Calculated properties

We ran RPBE//rev-vdW-DF2 on the reaction SiHCl$_{3}$* → SiCl$_{3}$* + H* on Ru/Si-terminated CsCl-type RuSi(110) precovered with 14.4 Si per nm² (0.97 nm² surface supercell) (remark: the clean surface's value is doubtful; it binds differently on the clean surface) and found that its ΔΔE_TS (covered − clean, each vs. gas phase) is 0.85 eV.
When an O atom (bonded to 3 In and 1 Zn; 2.71 Å from the defect) at interstitial H (charge +1; as a hydroxyl; nearest metals Zn at 2.4 Å, Zn at 2.5 Å, Zn at 2.5 Å, In at 2.8 Å and Zn at 2.9 Å) in amorphous In-Zn oxide (In:Zn = 2:1) is calculated with LAK on r2SCAN geometries (remark: such values missed their lab check; a learned potential made the glass), the ¹⁷O NMR quadrupolar coupling parameter C_Q is 2.62 MHz.
When the removal of one surface atom as SiF4(g) on α-quartz SiO$_{2}$(0001) slab with 9.7 F per nm² and 0.7 adsorbed HF per nm² (surface unit cell of 1.44 nm²) is calculated with HSE06//r2SCAN+rVV10 (remark: not checked against measurements; a rebuilt layer, which a real surface needn't reach; an upper bound), the removal energy of the most easily removed site found, with surface species providing any ligands is 1.24 eV.
We ran LAK on r2SCAN geometries on an O atom (bonded to 1 In, 1 Ga and 2 Zn; to 1 In and 3 Zn without the defect; 3.43 Å from the defect) at an O vacancy holding one H (charge +1; as H on metal; the missing O was bonded to 4 Zn; nearest metals Zn at 1.9 Å, Zn at 1.9 Å, Zn at 1.9 Å, Zn at 2.2 Å and Ga at 3.4 Å) in a-In–Ga–Zn–O with cation ratio In:Ga:Zn = 5:1:6 (remark: such values missed their lab check; a learned potential made the glass) and found that its ¹⁷O NMR quadrupolar coupling parameter C_Q is 2.25 MHz.
We ran PBEsol ΔSCF on HSE06+D3(BJ) geometries on a Hf atom (bonded to 6 O at 2.05 to 2.23 Å; 2.4 Å from the defect's centre; 5.6 Å into the amorphous HfO2 from the interface) at an O vacancy (charge +2; 6.2 Å into the amorphous HfO2 from the interface) in a stack of amorphous HfO2 on monolayer WS2 (remark: atoms' shifts narrowly missed their lab check; one small model of the interface; includes a wider rearrangement of the stack; the frozen core made Hf's shifts 21% too large in test molecules) and found that its Hf 4f chemical shift from the average binding energy in the bulk-like region of the amorphous HfO$_{2}$ in the absence of the defect is 0.86 eV, its initial-state component of the Hf 4f binding-energy shift, referenced to the average peak position inside the pristine a-HfO$_{2}$ is 0.92 eV and its final-state term in ΔE$_{B}$(Hf 4f), taking the interior mean of the defect-free amorphous HfO$_{2}$ as zero is -0.06 eV.
We ran PBEsol ΔSCF on r2SCAN+rVV10 geometries on a C atom (in C6H18N3Si; bonded to 3 H and N; one of 6 alike) of reacted SiH(NMe2)3 (split into C6H18N3Si (on Co and Si) and H (on Co)) on bare CoSi$_{2}$(111) slab whose topmost trilayer is Si–Co–Si (adsorption density 0.91 nm⁻²) (remark: not checked against measurements; other products may be lower) and found that its C 1s CLS (ref.: C bonded to 3 H and N in SiH(NMe2)3 gas, WF of adsorbate-free surface added) is -0.02 eV.
When an additional Cl atom in a-W$_{4}$N (mean across simulation cells, at the energetically most favorable site) is calculated with r2SCAN meta-GGA (remark: a most stable site has a host atom moved to another place, and a lower one may have been missed; a learned potential made the glass), the d$_{NN}$ of Cl is 2.39 Å and the number of host atoms coordinating Cl is 7.3.
When WO$_{2}$Cl$_{2}$* → WO$_{2}$Cl* + Cl* on O-precovered, Si-terminated tetragonal WSi$_{2}$(112) (12.9 O/nm²) (1.24 nm² surface supercell) is calculated with RPBE//rev-vdW-DF2 (remark: the surface itself rearranges; an adsorbed state may be short-lived; it may split as it lands; may include a further rebuilding of the surface), the activation energy from the adsorbed reactant is 1.55 eV.
When the transition state for diffusion of Si into the ferromagnetic Ni(100) surface (1.8 Si atoms/nm², between its most stable site on the surface and that 2.15 to 4.3 Å deep) is calculated with rev-vdW-DF2 (remark: the saddle leads to a state with a displaced host atom), the height h of Si above the top atoms of the bare surface is -3.68 Å, the shortest d(Si–Ni) is 2.04 Å, the Bader charge on Si is 1.15 e and the magnetic moment change of the slab is -2.6 μB.
We ran DFT (PBEsol) on bromine atoms randomly occupying tungsten lattice sites in W (Im$\bar{3}$m) (c = 3.0/100 per lattice site) and found that its r.m.s. atomic displacement √⟨u²⟩ relative to the lattice sites is 0.04 Å and its largest principal strain against the perfect crystal at equal volume, in any cell, uncertain by up to 2 points is 0.1 %.
When a short-circuited Pt(111)/wurtzite Al$_{0.67}$Sc$_{0.33}$N(0001)/Pt(111) capacitor (8 cation planes thick, ordered alloy with zigzag chains of the rarer cation, fcc Pt strained to fit the film, single domain, with 1/3 F added for each outermost cation at its top interface, polarized away from the top interface) is calculated with r2SCAN+rVV10 (remark: not checked against measurements; an interface reacted), the out-of-plane polarization P$_{z}$ of the film's central structure, evaluated at zero field with the nonpolar layered hexagonal phase as the reference is 107.5 μC/cm², the D-field in the middle of the film is 107.9 μC/cm² and the out-of-plane strain ε$_{zz}$ in the middle of the film (vs. bulk at the same in-plane lattice constants) is 0.0 %.
We ran HSE06 on r2SCAN geometries on a Ga atom (with a share of the trapped electrons; neighbours O at 1.91, 1.92 and 1.94 Å; nearest metal Ga at 2.67 Å; 1.65 Å from the defect) at an O vacancy (charge 0; the missing O was bonded to 2 Ga and 1 Zn; nearest metals Ga at 1.4 Å, Ga at 1.7 Å, Zn at 2.1 Å, Ga at 3.5 Å and Ga at 3.8 Å) in amorphous Ga-Zn oxide (Ga:Zn = 2:1) (remark: such values missed their lab check; a learned potential made the glass) and found that its C_Q(⁷¹Ga) is -17.7 MHz and its electric field gradient asymmetry parameter is 0.61.
When the band of the antisymmetric C-H stretch of CH3 bonded to three Ru (2 modes per cell) at the reacting site after the step NMe2* → NMe* + CH3* (earlier: NMe2 is adsorbed alone) on bare Ru(0001) (1.0 nm² cell) is calculated with DFT (PBEsol) (remark: the product may have lower forms), the average interatomic distance in the bonds that stretch is 1.133 Å.
When the band of the Si-Cl stretch of Cl bonded to Si (one mode per cell) at the reacting site after the step MoO2Cl2 → MoO2Cl* + Cl* on bare buckled-dimer Si(100)-p(2×2) surface (1.2 nm² supercell) is calculated with r2SCAN+rVV10 (remark: the product may have lower forms), the average interatomic distance in the bonds that stretch is 2.071 Å and the Cartesian harmonic force constant k coupling the two atoms along their bond is 13.9 eV/Å².
When OOH* → O$_{2}$* + H* on Pt(111) is calculated with harmonic transition-state theory on r2SCAN+rVV10//rev-vdW-DF2 (remark: the same calculation in rev-vdW-DF2 missed its lab check on barriers), the log10 k$_{fwd}$ (s⁻¹) at 200 °C is 7.9, the log10 k$_{fwd}$ (s⁻¹) at 300 °C is 8.6, the log10 k$_{fwd}$ (s⁻¹) at 400 °C is 9.2 and the log10 of the reverse rate coefficient in s⁻¹ per surface site at 300 °C, for unit coverages of the reacting species is 6.6.
When an MFM capacitor at V = 0 (film: Pca21 Hf$_{0.5}$Zr$_{0.5}$O$_{2}$ (001), both electrodes: Mo (110)) (8 cation planes, ordered alloy, bcc Mo strained to fit the film, single-domain abrupt model, P vs cubic fluorite, top-interface electrode layer of Pt instead of Mo) is calculated with PBEsol on r2SCAN+rVV10 geometries (remark: not checked against measurements; an electrode reconstructed; such voltages were far off in lab checks, mostly with the wrong sign), the built-in bias V$_{bi}$ (TE minus BE electron barrier, D = 0) is 0.92 V.
We ran RPBE//rev-vdW-DF2 on CH$_{3}$CCHC(CH$_{3}$)O adsorbed on Al/Cu-terminated θ-CuAl$_{2}$(101) (remark: the same calculation in rev-vdW-DF2 missed its lab check; the surface itself rearranges) and found that its formation energy relative to CH$_{4}$(g), H$_{2}$O(g) and H$_{2}$(g) is 6.42 eV.
When gaseous Nb(NMe2)3 (name: tris(dimethylamido)niobium) is calculated with binary-encounter-Bethe (BEB) theory on G0W0 levels//ωB97X-D3(BJ) (remark: not checked against measurements), the total electron ionization cross section at 8 eV is 0.758 Å², the total electron ionization cross section at 10 eV is 2.39 Å², the total electron ionization cross section at 12 eV is 4.22 Å², the total electron ionization cross section at 15 eV is 7.66 Å², the total electron ionization cross section at 20 eV is 14.9 Å² and the total electron ionization cross section at 30 eV is 24.8 Å².
We ran r2SCAN ΔSCF on r2SCAN+rVV10 geometries on a C atom (in C9H17N2Zr; bonded to 3 H and N; one of 4 alike) of the adsorbed product of the step O-H* + ZrCp(NMe2)3 → O-Zr(C5H5)(NMe2)2* + HNMe2 on hydroxylated w-ZnO(0001) with a bridging OH coverage of 5.6 nm⁻² (adsorption density 0.92 nm⁻²) (remark: not checked against measurements; the slab has an unscreened polarization field; the product may have lower forms) and found that its ΔE$_{B}$(C 1s) vs. gas-phase CpZr[N(CH3)2]3 (C bonded to 3 H and N) is -2.59 eV, its initial-state part of the C 1s shift (relative to C bonded to 3 H and N in gaseous ZrCp(NMe2)3) is -1.36 eV and its screening part of the C 1s XPS binding-energy shift relative to C bonded to 3 H and one N in gas-phase CpZr(NMe2)3 is -1.23 eV.
When the point defect Y$_{\mathrm{Ge}}$ in alpha-quartz GeO$_{2}$ (charge +2, spin 3/2, about C1 symmetry, nucleus: Ge with 4 O at 1.74 to 1.79 Å, 1.79 Å from the atom with the most spin) is calculated with HSE06 hybrid DFT (remark: a lower, rearranged state exists; a state with opposed spins is lower; the ground state is unsure; the isotropic part lacks core polarization), the principal HFCC A(⁷³Ge), smallest in magnitude is 8.33 MHz, the principal HFCC A(⁷³Ge), intermediate in magnitude is 8.48 MHz and the germanium-73 hyperfine interaction along the principal axis of strongest coupling is 8.86 MHz.
When the Sn$_{\mathrm{Hf}}$–W$_{\mathrm{Hf}}$ pair in monoclinic HfO$_{2}$ (+1 charge state, S = 1/2, symmetry close to C1) is calculated with DD-PBE0 on HSE06 geometries, the net unpaired spin on all hafnium atoms combined is 0.03 electrons, the net unpaired spin on all oxygen atoms combined is 0.22 electrons, the net unpaired spin on all tin atoms combined is 0.00 electrons and the net unpaired spin on all tungsten atoms combined is 0.75 electrons.
When Ni substituted on the Al site at the Al$_{3}$Sc (L1₂) Σ3 (112)[1$\bar{1}$0] symmetric tilt boundary (solute coverage 1.22 atoms/nm²) is calculated with r2SCAN meta-GGA, the smallest distance between an nickel atom and any aluminum atom is 2.50 Å, the smallest distance between an nickel atom and any scandium atom is 2.75 Å, the Bader charge of the Ni solute is -1.62 e and the GB expansion along the plane normal, referenced to the clean GB is -0.07 Å.
When an ordered monolayer of the alkyne C12H5F17 (R-C≡CH → RCC* + ½ H2, R = 1H,1H,2H,2H-perfluorodecyl) on pristine Cu(100) (3.16 molecules/nm², 1 per cell) is calculated with r2SCAN+rVV10 on rev-vdW-DF2 geometries (remark: not checked against measurements), the reaction energy per molecule relative to the uncoated surface and gas-phase molecules (negative = favorable) is -2.31 eV and the work function of the bare surface is 4.66 eV.
When the gas-phase dissociative ionization e⁻ + Hf(NHtBu)(OMe)3 → Hf(OMe)3 + NHtBu⁺ (rearranged) + 2 e⁻ is calculated with ωB97M-V//ωB97X-D3(BJ) (remark: not checked against measurements), the thermodynamic threshold (T = 0 K) is 9.26 eV.
When oxygen vacancy near the Al$_{2}$SiO$_{5}$/GaN(0001) interface (5.0 Å into the amorphous Al2SiO5 from interface 1, the Ga face, (0001), of GaN against Al2SiO5, at a site bonded to 2 Al + 1 Si, Fermi level at the VBM of GaN, against O2 molecules) is calculated with r2SCAN meta-GGA (remark: one site in one model; not converged with the cell's size; a lower structure may be missing; not checked against measurements), the formation energy (q = +2) is 1.65 eV.
When an In atom (bonded to 5 O; 3.77 Å from the defect) at interstitial H (charge +1; as a hydroxyl; nearest metals In at 2.4 Å, In at 2.6 Å, Ga at 2.8 Å, In at 2.8 Å and In at 3.0 Å) in In-Ga-O in the amorphous phase (In:Ga at. ratio 3:1) is calculated with LAK on r2SCAN geometries (remark: such values missed their lab check, which had only other elements; a learned potential made the glass; includes a lasting rearrangement of the glass), the ¹¹⁵In quadrupole coupling C_Q (eQV_zz/h) is 220 MHz.
We ran HSE06 ΔSCF on an In atom (bonded to 5 O at 2.06 to 2.22 Å; 3.3 Å from the defect's centre; 1.3 Å into the amorphous InGaZnO4 from the interface) at an O vacancy with added S (charge +2; 0.7 Å into the amorphous InGaZnO4 from the interface) in a stack of a-Al$_{2}$O$_{3}$-coated a-InGaZnO$_{4}$ (remark: atoms' shifts narrowly missed their lab check; one small model of the interface; includes a wider rearrangement of the stack; atoms move off their sites) and found that its ΔE$_{B}$(In 3d) relative to the same atom in the defect-free system is 0.14 eV.
When the removal of one surface atom as NbI3(g) on I-covered Nb(110) at a coverage of 3.3 I atoms/nm², starting from the clean surface (surface unit cell of 0.92 nm²) is calculated with r2SCAN+rVV10 (remark: not checked against measurements; an upper bound), the removal energy of the most easily removed site found, with surface species providing any ligands is 10.31 eV.
When a 4-atom Pt cluster on θ-TaN(0001), with a full layer of NH in the places of the next N (lowest form found, unreacted with the surface) is calculated with DFT (PBEsol) (remark: the same calculation in r2SCAN+rVV10 missed its lab check; a larger cell may hold a lower, longer shape; rests on an intact structure that is metastable against reacting with the surface; an idealized termination), the average adatom–adatom binding energy per atom of the cluster, isolated-adatom reference (positive = attractive) is 1.60 eV, the energy to remove one atom from the cluster as an isolated adatom is 2.19 eV, the formation energy per atom with respect to bulk metal is 2.55 eV and the dissociation energy into adsorbed 2-atom and 2-atom clusters is 2.51 eV.
When an unsupported 6-cation-layer ZrO$_{2}$ (101) slab cleaved from the tetragonal P42/nmc phase (indexed on a 3.6 × 3.6 × 5.2 Å cell, with 2 H2O taken up on each face, doped with 2 Y for Zr and 1 O vacancy per 45 Å² cell, dopants in the outermost cation layer) is calculated with r2SCAN on r2SCAN+rVV10 geometries (remark: not checked against measurements; sensitive to the arrangement of H), the doping-induced shift of the dopant-side vacuum level relative to the far-side vacuum level is -1.20 eV.
We ran ωB97M-V//ωB97X-D3(BJ) on the gas-phase dissociation TePhCl⁻ → TeCl⁻ + Ph (remark: not checked against measurements) and found that its ΔE$_{diss}$(0 K) is 2.05 eV.
We ran HSE06 hybrid DFT on La on Zr's site next to P on Si's site in ZrSiO4 (I41/amd) (in its lowest form at each charge) (remark: not checked against measurements) and found that its (0/+) donor level above the valence band is 0.25 eV, its dε(+1/0)/dP, referenced to the VBM is -6 meV/GPa and its shift per unit pressure of the (+1/0) trap depth measured from the conduction band edge, E$_{C}$ − E$_{T}$ is 33 meV/GPa.